MACE-MPA-0 (machine-learned potential) predicts that aluminum antimonate (I-4, No. 82) has an incompressibility of 17 GPa.